single W adatom on the Cu(111) surface whose outermost layer is one-quarter Zn by RPBE (remark: not checked against measurements; the added element's arrangement is assumed) => hopping diffusion barrier E_hop along the lowest-barrier direction 0.228 eV
amorphous In-Ga-Zn-O (In:Ga:Zn = 1:2:1), Ga atom (bonded to 4 O; 3.86 Å from the defect) at interstitial H (charge -1; as H on metal; nearest metals Zn at 1.8 Å, In at 1.9 Å, Zn at 2.8 Å, Ga at 3.0 Å and Zn at 3.2 Å) by LAK on r2SCAN geometries (remark: such values missed their lab check; a learned potential made the glass; usually not the lowest form at this charge; includes a lasting rearrangement of the glass; the sign means little, as η is near 1) => ⁷¹Ga quadrupole coupling constant (C_Q) 11.3 MHz
Al1 N2 Ti1 (space group I41/amd, tetragonal), H at a vacancy trap on the Al sublattice, H-N coordination number 1, one Ti leaves its site to form the antisite Ti_Al by RPBE on rescaled r2SCAN geometries (remark: not checked against measurements; the lone vacancy reconstructs, with one Ti atom moved from its own site to a site of Al) => interstitial H–vacancy binding energy without zero-point correction (positive = attractive) 2.06 eV, vacancy trap binding energy for the hydrogen interstitial (attraction positive, r2SCAN ZPVE included) 2.04 eV
amorphous-phase Ga2O3, O atom (bonded to 3 Ga; 3.47 Å from the defect) at interstitial H (charge -1; as a hydroxyl; nearest metals Ga at 2.5 Å, Ga at 2.5 Å, Ga at 2.8 Å, Ga at 3.0 Å and Ga at 3.0 Å) by r2SCAN (remark: such values missed their lab check; a learned potential made the glass; metals trap two of the electrons, and in HSE06 such forms are almost never as stable as charge +1; includes a lasting rearrangement of the glass) => ¹⁷O quadrupolar coupling constant C_Q 4.14 MHz, EFG asymmetry parameter η 0.23
bare Ru(0001) vs. a-SiO2 (4.1 OH/nm²), initial uptake of tricarbonyl(trimethylenemethane)ruthenium after the inhibitor acetic acid (100 Pa; a layer with a one-molecule gap in each cell wherever it stays), at 10 Pa precursor by transition-state theory on optB88-vdW//r2SCAN+rVV10 (no better than guessing on published processes) (remark: r2SCAN+rVV10 missed its lab check on sticking probabilities; first steps on ideal surfaces, not a film's selectivity; one patch of a glass that a learned potential made; the reference surface relaxed to a lower form; the slab has a lower form; this approach missed its lab check on selectivity; uptake on Ru(0001) is rough) => decadic logarithm of the uptake rate ratio r(Ru(0001))/r(SiO2) at 150 °C -13.7
CpH adsorbed on Ru(0001), with a full layer of H in fcc hollows, adsorbed as the whole molecule, 0.99 per square nanometre by r2SCAN+rVV10 (remark: not checked against measurements) => binding energy to the surface (negative if bound) -0.53 eV
surface reaction cyclo[C(CHCH3)CHCHCHCH](ads) → cyclo[C(CHCH2)CHCHCHCH](ads) + H(ads) on Ir(211) by harmonic transition-state theory on rev-vdW-DF2 (remark: this method missed its lab check on barriers) => 200 °C forward rate constant, log10(k/s⁻¹) 9.4, 300 °C forward rate constant, log10(k/s⁻¹) 9.9, 400 °C forward rate constant, log10(k/s⁻¹) 10.3, log10(k_rev/s⁻¹) at 300 °C, per site at unit coverages 4.3, log10 of the reactive uptake coefficient per gas-surface collision at T = 300 °C 0.0
the gas-phase addition WOF4 + H2 → WH(OH)F4 by CCSD(T)//ωB97X-D3(BJ) (remark: not checked against measurements; its basis overbinds saddles with such heavy atoms, so the barrier is probably too low) => enthalpy of the singlet transition state relative to the separated reactants at 298 K 203.6 kJ/mol
gaseous AuMe3(PMe3), name: trimethyl(trimethylphosphine)gold by ωB97X-D3(BJ) => shortest Au–C bond length (central atom to ligand) 2.066 Å, longest center-to-ligand Au–C distance 2.112 Å, gold–phosphorus distance 2.322 Å, θ_min(C–Au–C) 88 degrees, largest carbon–gold–carbon bond angle 177 degrees, θ_min(C–Au–P) 90 degrees
amorphous InGaZnO4 (cooled at 270 K/ps), O atom (bonded to 2 In, 1 Ga and 1 Zn; to 2 In and 1 Ga without the defect; 2.79 Å from the defect) at an O vacancy holding one H (charge -1; as H on metal; the missing O was bonded to 1 In, 1 Ga and 1 Zn; nearest metals Zn at 1.6 Å, In at 2.0 Å, Ga at 2.5 Å, Zn at 3.1 Å and Zn at 3.5 Å) by r2SCAN (remark: not checked against measurements; a learned potential made the glass; it may ionize in a larger cell; metals trap two of the electrons, and in HSE06 such forms are almost never as stable as charge +1; includes a lasting rearrangement of the glass; without the cell's charged background, about 0.2 eV higher per unit of positive charge; with the core hole its sign may differ) => initial-state O 1s binding energy relative to the average for oxygen in the defect-free film -0.10 eV, O 1s binding energy shift in the initial-state approximation, relative to the same atom without the defect 0.23 eV
bare W(110), methoxo(methyl)bis(methylcyclopentadienyl)hafnium adsorbed on a full inhibitor layer of pyridine (bound by pyridine → C5H4N* + ½ H2; 4.7 per nm²), 1.48 nm² cell, gas at 10 Pa by transition-state theory on rev-vdW-DF2//r2SCAN+rVV10 (remark: not checked against measurements; with estimated vibrations) => log10 of the equilibrium site occupancy (fraction of sites) by the intact molecule at 250 °C, neglecting reactions -10.0
SiI4 on the Si-terminated (111) surface of CoSi2 by r2SCAN+rVV10//rev-vdW-DF2 (remark: the same calculation in rev-vdW-DF2 missed its lab check on binding energies) => adsorption free energy in the harmonic approximation at 200 °C and 10 Pa 0.62 eV, adsorption free energy in the harmonic approximation at 300 °C and 10 Pa 0.89 eV, adsorption free energy in the harmonic approximation at 400 °C and 10 Pa 1.15 eV
gaseous TeO2F, name: fluorodioxotellurium by CCSD(T)//ωB97X-D3(BJ) (remark: not checked against measurements) => vertical ionization energy 11.28 eV, AIE (cation rearranges) 9.89 eV, VEA 4.12 eV, negative-ion vertical detachment energy 4.53 eV
cyclo[CH2CH2CH2CH2CH2]* on Ni(111) by r2SCAN+rVV10//rev-vdW-DF2 (remark: the same calculation in rev-vdW-DF2 missed its lab check) => ΔE_ads (negative for stable adsorption) -0.64 eV, reaction energy of formation from gaseous CH4 and gaseous H2 3.28 eV
gas-phase dissociative ionization e⁻ + ZnMe2(OMe2) → ZnMe(OMe2) + CH3⁺ + 2 e⁻ by PBE0-D3(BJ)//ωB97X-D3(BJ) (remark: not checked against measurements) => thermochemical reaction threshold ΔE(0 K) 13.08 eV
Si(100) (2×1) reconstructed surface with every dimer atom capped by one H, reaction Si-H* + Mo(NMe2)4 → Si-NMe2* + MoH(NMe2)3 (Mo(NMe2)4 = tetrakis(dimethylamido)molybdenum), surface cell area 1.18 nm² by rev-vdW-DF2//r2SCAN+rVV10 (remark: not checked against measurements) => overall reaction energy, separated reactants to separated products 0.36 eV
amorphous In-Ga-Zn-O (In:Ga:Zn = 1:1:4), O atom (bonded to 2 In, 1 Ga and 1 Zn; 3.54 Å from the defect) at an O vacancy holding one H (charge -1; as H on metal; the missing O was bonded to 1 In and 3 Zn; nearest metals Ga at 1.5 Å, In at 1.8 Å, Zn at 2.5 Å, Zn at 2.6 Å and Zn at 3.3 Å) by r2SCAN (remark: not checked against measurements; a learned potential made the glass; metals trap two of the electrons, and in HSE06 such forms are almost never as stable as charge +1; without the cell's charged background, about 0.2 eV higher per unit of positive charge; with the core hole its sign may differ) => initial-state O 1s binding energy relative to the average for oxygen in the defect-free film -0.05 eV, O 1s binding energy shift in the initial-state approximation, relative to the same atom without the defect -0.18 eV
amorphous HfO2 and amorphous SiO2 between TiN(001) electrodes with 1.7 more O per nm², Al on Hf's site (2.4 Å into the amorphous HfO2 from the electrode's outer plane; nearest its centre are Al at 0.0 Å, O at 1.8 Å and O at 1.9 Å) in a stack by PBEsol on r2SCAN geometries (remark: atoms' shifts narrowly missed their lab check; one small model of the interface; includes a wider rearrangement of the stack) => defect-induced initial-state Hf 4f binding-energy shift for one atom 3.1 Å from the defect center (higher-valued of 2 site types at that distance) -0.02 eV, initial-state Hf 4f XPS shift produced by the defect at a single atomic site 3.2 Å from its center -0.24 eV, initial-state contribution to the defect-induced Ti 2p binding-energy shift ΔE_B of an individual atom 3.2 Å from the defect center (algebraically 3rd highest of 3 distinct shifts at that distance) -0.06 eV, initial-state Ti 2p binding-energy shift caused by the defect (mean over 2 atoms 3.2 Å from the defect's centre, the 2nd highest in value of 3 sorts there) 0.03 eV, defect-induced initial-state Ti 2p binding-energy shift for one atom 3.2 Å from the defect center (highest value among 3 site types at that distance) 0.13 eV, initial-state O 1s XPS shift produced by the defect at a single atomic site 3.2 Å from its center -0.54 eV
SiH3SiH2 adsorbed on Si-terminated TaSi2(10-12) precovered with 9.2 Cl per nm², 1.53 nm² cell by RPBE//rev-vdW-DF2 (remark: the same calculation in rev-vdW-DF2 missed its lab check on clean surfaces; the surface itself rearranges; the layer rearranges into a higher form than its reference, and a lower one may exist; may include a further rebuilding of the surface; the layer is metastable) => reaction energy of formation from gaseous SiH4 and gaseous H2 1.62 eV, adsorption energy relative to that on the clean surface (positive = destabilized) 2.08 eV
amorphous In-Ga-Zn-O (In:Ga:Zn = 3:1:1), O atom (bonded to 3 In; to 4 In without the defect; 2.06 Å from the defect) at interstitial H (charge +1; as a hydroxyl; nearest metals In at 2.5 Å, Zn at 2.6 Å, In at 2.8 Å, In at 2.8 Å and Zn at 2.8 Å) by LAK on r2SCAN geometries (remark: such values missed their lab check; a learned potential made the glass; includes a lasting rearrangement of the glass) => ¹⁷O quadrupolar coupling constant C_Q 2.94 MHz
magnesium substituting for aluminum at the 180-degree domain wall on (11-20) in wurtzite AlN, inversion domain boundary of armchair type, q = -1, areal defect density 1/(107 Å²) by LDA on r2SCAN+rVV10 geometries (remark: not checked against measurements; uncorrected for its images' field, which can attract the wall) => defect binding energy at the domain wall, where positive values favor binding 0.016 eV, unsigned energy difference of the defect between the two domains 0.000 eV
reactant complex of the gas-phase oxidative addition NbCp(CO)3 + NH3 → NbH(NH2)Cp(CO)3, in the singlet electronic state by ωB97X-D3(BJ) => entropy minus the summed entropies of the isolated reactants, all at 1 bar and 298 K -146.8 J/(mol K), Hirshfeld charge of the first reactant fragment -0.23 e
amorphous In-Ga-Zn-O (In:Ga:Zn = 1:3:6), O atom (neighbours Ga at 1.83 Å (which has 4 O), Zn at 1.99 Å (4 O), Zn at 2.08 Å (5 O), Ga at 2.21 Å (5 O)), pristine structure from quench run 2 by HSE06 ΔSCF on r2SCAN geometries (remark: not checked against measurements; a learned potential made the glass) => O 1s binding energy relative to the average for oxygen in the defect-free film 0.10 eV
amorphous In-Ga-Zn-O (In:Ga:Zn = 5:1:3), O atom (bonded to 2 In, 1 Ga and 1 Zn; 2.62 Å from the defect) at interstitial H (charge -1; as H on metal; nearest metals In at 1.8 Å, Zn at 1.9 Å, In at 2.3 Å, Ga at 2.5 Å and Zn at 3.4 Å) by LAK on r2SCAN geometries (remark: such values missed their lab check; a learned potential made the glass; usually not the lowest form at this charge) => ¹⁷O quadrupolar coupling constant C_Q 3.31 MHz
reaction GeOF2(g) → GeOF(g) + F(g) by ωB97M-V//ωB97X-D3(BJ) (remark: not checked against measurements) => BDE at 0 K 4.43 eV
Ca1 Cu2 Ge2 (space group I4/mmm, tetragonal) by r2SCAN (remark: not checked against measurements) => a-axis Drude plasma energy squared 29.9 eV², c-axis Drude plasma energy squared 48.0 eV²
amorphous In-Ga-Zn oxide (In:Ga:Zn = 4:1:1), O atom (bonded to 4 In; 2.82 Å from the defect) at an O vacancy (charge +2; the missing O was bonded to 3 In and 1 Ga; nearest metals In at 2.2 Å, Ga at 2.2 Å, In at 2.4 Å, In at 2.7 Å and Zn at 3.0 Å) by r2SCAN (remark: not checked against measurements; a learned potential made the glass; includes a lasting rearrangement of the glass; without the cell's charged background, about 0.2 eV higher per unit of positive charge; with the core hole its sign may differ) => initial-state O 1s binding energy relative to the average for oxygen in the defect-free film 0.45 eV, O 1s binding energy shift in the initial-state approximation, relative to the same atom without the defect 0.42 eV
amorphous In-Ga-O with In:Ga = 1:1, O atom (bonded to 2 In and 1 Ga at 1.86 to 2.22 Å), pristine structure from quench run 4 by r2SCAN with semicore states (remark: such values missed their lab check; a learned potential made the glass) => ¹⁷O quadrupolar coupling constant C_Q 2.90 MHz
atomic silicon incorporated interstitially just below the (111)-oriented Rh surface, 1.8 silicon atoms per nm², in the most stable of the sites lying 2.15 to 4.3 Å under the surface by rev-vdW-DF2 (remark: this method missed its lab check on pure metals; metastable, as a structure with a displaced host atom lies lower) => absorption energy (Si taken from solid Si, negative if exothermic) 1.67 eV, energy with respect to surface-adsorbed Si 2.94 eV
ScCo2Si2 (space group I4/mmm) by PBEsol (remark: not checked against measurements) => a-axis ρ₀λ figure of merit in the constant-mean-free-path approximation 17.1 ×10⁻¹⁶ Ω m², ρ₀λ product along c (constant mean free path approximation) 10.1 ×10⁻¹⁶ Ω m², (ρ₀λ)_avg, average over transport directions, constant mean free path 13.9 ×10⁻¹⁶ Ω m²
gas-phase dissociative ionization e⁻ + TiCl4(OMe2) → TiCl3(OMe2) + Cl⁺ + 2 e⁻ by PBE0-D3(BJ)//ωB97X-D3(BJ) (remark: not checked against measurements) => thermochemical reaction threshold ΔE(0 K) 16.01 eV
a-Al2O3 with a surface OH coverage of 7.2 per nm², MoO2Cl2 adsorbed on a full inhibitor layer of hexafluoroacetylacetone (enol) (bound by Hhfac + OH* → C5HO2F6* + H2O; 2.7 per nm²), less one molecule per cell,, surface cell area 1.11 nm² by ωB97M-V//r2SCAN+rVV10 (remark: not checked against measurements; one patch of a glass that a learned potential made; the slab has a lower form) => E_ads of the molecule (negative = bound) -0.74 eV